{"compound": "Cu4MgY(111) slab", "space_group": "F-43m, cubic", "system": "terminated by Y over Cu", "method": "r2SCAN", "work function [eV]": 3.14}
{"compound": "Ge5La(011) slab", "space_group": "Immm, orthorhombic", "system": "terminated by Ge over Ge and Ge", "method": "r2SCAN", "work function [eV]": 4.54}
{"compound": "delta-tantalum nitride(331) slab", "space_group": "Fm-3m, cubic", "system": "terminated by Ta over N", "method": "r2SCAN", "work function [eV]": 4.51, "observed": "TaN (phase not stated): work function 4.3 eV (film, approximate, gate metal)"}
{"compound": "NiPtIrO6", "space_group": "P-31c", "system": "(0001) surface, ending in 3 O over PtIr", "method": "r2SCAN", "work function [eV]": 7.88}
{"compound": "AsCoNb(001) slab", "space_group": "Pnma, orthorhombic", "system": "terminated by Nb over As", "method": "r2SCAN", "work function [eV]": 3.99}
{"compound": "A15 AuZr3(100) slab", "system": "terminated by half a plane of Zr over Zr2Au", "method": "r2SCAN", "work function [eV]": 3.52}
{"compound": "Co2TaAl", "space_group": "Fm-3m", "system": "(111) surface, ending in Al over Co", "method": "r2SCAN", "work function [eV]": 4.28}
{"compound": "TeSe", "space_group": "I4/mmm", "system": "(001) surface, ending in Se over Te", "method": "r2SCAN+rVV10", "work function [eV]": 5.15}
{"compound": "GaN4Ti8(110) slab", "space_group": "I4/m, tetragonal", "system": "terminated by half a plane of Ga over Ti", "method": "r2SCAN", "work function [eV]": 3.68}
{"compound": "C14 Laves phase NbFe2", "space_group": "P63/mmc", "system": "(0001) surface, ending in Nb over Fe", "method": "r2SCAN", "work function [eV]": 4.14}
{"compound": "GaIr2SiSr(001) slab", "space_group": "P4/nmm, tetragonal", "system": "terminated by Sr over Ir", "method": "r2SCAN", "work function [eV]": 2.24}
{"compound": "BaPdGe3", "space_group": "I4mm", "system": "(001) surface, ending in Pd over 2 Ge", "method": "r2SCAN", "work function [eV]": 4.62}
{"compound": "MgSi2Sr(001) slab", "space_group": "Pnma, orthorhombic", "system": "terminated by half a plane of Mg over Si", "method": "r2SCAN", "work function [eV]": 3.32}
{"compound": "HP-LaPtSn(0001) slab", "system": "terminated by La3Pt over Pt2Sn3", "method": "r2SCAN", "work function [eV]": 2.89}
{"compound": "Mo3Nb4Ru(011) slab", "space_group": "Pmmm, orthorhombic", "system": "terminated by half a plane of NbRu over NbMo", "method": "r2SCAN", "work function [eV]": 3.83}
{"compound": "Ca3O12Ti4Y(100) slab", "space_group": "Pm, monoclinic", "system": "terminated by 2 O over O", "method": "r2SCAN", "work function [eV]": 2.94}
{"compound": "N3OY4(100) slab", "space_group": "Pm-3m, cubic", "system": "terminated by Y2N2 over Y2ON", "method": "r2SCAN", "work function [eV]": 1.48}
{"compound": "YbRh2Si2", "space_group": "I4/mmm", "system": "(101) surface, ending in Yb over Rh", "method": "r2SCAN", "work function [eV]": 2.64}
{"compound": "BaLaPd4Sn2(10-10) slab", "space_group": "P-6m2, hexagonal", "system": "terminated by 2 Sn over LaPd2", "method": "r2SCAN", "work function [eV]": 4.45}
{"compound": "DyPd2Si2(001) slab", "space_group": "I4/mmm, tetragonal", "system": "terminated by Si over 2 Pd", "method": "r2SCAN", "work function [eV]": 4.60}
{"compound": "3R-CaSi2", "space_group": "R-3m", "system": "(0001) surface, ending in Ca over Si", "method": "r2SCAN", "work function [eV]": 3.64}
{"compound": "N4Sc4Ti(110) slab", "space_group": "I4/m, tetragonal", "system": "terminated by half a plane of Ti over ScN", "method": "r2SCAN", "work function [eV]": 2.77}
{"compound": "Al2FeMn(112) slab", "space_group": "I4/mmm, tetragonal", "system": "terminated by Al2FeMn over Al2FeMn", "method": "r2SCAN", "work function [eV]": 4.62}
{"compound": "manganese aluminum germanide (MnAlGe)", "space_group": "Pnma, orthorhombic", "system": "(210) surface plane, terminated by MnAlGe over MnAlGe", "method": "r2SCAN", "work function [eV]": 4.19}